Compound; Space group; System; Method; Result
Ga₂AlN₃; Pm, monoclinic; Al(Ga)× (site 3 of 4), supercell size: 24 atoms; DFT (r2SCAN); "average displacement of first-nearest-neighbor atoms away from the defect site -0.045 Å; displacement d_max of the most displaced host atom 0.049 Å"
ScAgP2Se6; P-31c; sheet, 2 layers; HSE06+D3; theoretical E_g (direct) 2.715 eV